Simulation summary

We ran LAK on r2SCAN geometries on an In atom (neighbours O at 2.10, 2.17, 2.17, 2.23, 2.26 and 2.32 Å; nearest metal Zn at 3.03 Å; 4.86 Å from the defect) at an O vacancy (charge +1; the missing O was bonded to 2 In and 1 Zn; nearest metals In at 2.1 Å, In at 2.1 Å, Zn at 2.7 Å, Zn at 3.6 Å and Zn at 3.7 Å) in low-density amorphous structure of InGaZnO4 at 5.53 grams per cubic centimetre (remark: not checked against measurements; a learned potential made the glass; it may ionize in a larger cell; the isotropic part lacks core polarization; this form is never the stable one in HSE06) and found that its ¹¹⁵In isotropic hyperfine coupling constant is 182 MHz, its ¹¹⁵In A-tensor principal value (smallest by absolute value) is 178 MHz, its second-strongest principal hyperfine coupling to the indium-115 nucleus is 178 MHz and its principal value of A(¹¹⁵In) with the largest magnitude is 190 MHz.